First-principles data

| Compound | Theory | Remark | log10(k$_f$/s⁻¹) at 200 °C | log10(k$_f$/s⁻¹) at 300 °C | log10(k$_f$/s⁻¹) at 400 °C |
|---|---|---|---|---|---|
| reaction Rh(C2H4)(Cp)* → Rh(Cp)* + C2H4* on Rh(111) | harmonic transition-state theory on r2SCAN+rVV10//rev-vdW-DF2 | the same calculation in rev-vdW-DF2 missed its lab check on barriers; an adsorbate's ring lies on the surface, and has nearly left its metal; the slab's lower magnetic state isn't used | 8.7 | 9.4 | 9.8 |